Task: estimate the PBEsol+SOC result for a neutral Ti-on-Pd antisite defect in cubic PbPdTi in F-43m (24-atom supercell) (remark: doubtful: the moment doesn't fit the electron count, so bands are partly filled on this k-mesh).
Answer: total magnetization of the cell 3.554 Bohr magnetons, largest on-site spin moment 0.985 Bohr magnetons and largest magnitude of the atomic orbital moment μL 0.024 Bohr magnetons

Task: estimate the r2SCAN result for a (110) slab of monoclinic Pd8Si2S in C2/m (thickness t = 3.8 Å).
Answer: work function 4.6 eV

Q: What does r2SCAN give for tetragonal Co4Sc3LaGe2Si2 in I4mm?
A: The formation energy from the elements is -0.6 eV per atom.

Task: estimate the SCAN+rVV10 result for Y substituting for Nb in A15 PtNb3 in Pm-3n (1-in-24 replacement).
Answer: N(E) within ~0.4 eV of EF 0.952 states/eV per atom

Q: What does HISS give for triclinic CuY2S2Te2O14 in P-1?
A: The computed energy separation between the highest filled and lowest empty states is 5.191 eV and the largest on-site spin moment is 0.798 Bohr magnetons.

Q: What does PBEsol give for a neutral Rh-on-Zn antisite defect (next to 4 Rh and 4 Zn) in orthorhombic Zn5Rh5Sr2 in Pmmm (24-atom supercell)?
A: The N(E) within ~0.4 eV of EF is 0.832 states/eV per atom.

Task: estimate the PBEsol result for orthorhombic PdRbCsSe2 in Imm2.
Answer: direction-averaged hole mass mh (harmonic mean) 1.028 mₑ, Voigt–Reuss–Hill shear modulus 12.22 GPa, E_Hill 32.17 GPa, polycrystalline Poisson's ratio ν (Hill average) 0.316 and polycrystalline P-wave velocity 2.917 km/s

Task: estimate the r2SCAN+rVV10 result for a (100) slab of orthorhombic NiFeTi4 in Cmmm (thickness t = 8.4 Å).
Answer: E_surf 2.3 J m-2

Task: estimate the v2-sregTM result for I substituting for Cl in tetragonal TaCs2ClBr5 in I4mm (1-in-4 replacement).
Answer: N(E) within ~0.4 eV of EF 0.798 states/eV per atom

Q: What does mBEEF give for tetragonal Mg2La3Sr in P4/mmm?
A: The N(E) within ~0.4 eV of EF is 1.122 states/eV per atom.

Task: estimate the rVV10 result for trigonal ordered Ga0.5Al0.5Se0.5S0.5 in P-3m1.
Answer: formation energy from the elements -0.7 eV per atom

Q: What does optPBE-vdW give for a (001) slab of monoclinic AlAuMgCa in C2/m (thickness t = 15.1 Å) (remark: doubtful: it includes the strain energy of another functional's geometry)?
A: The E_surf is 1.0 J m-2.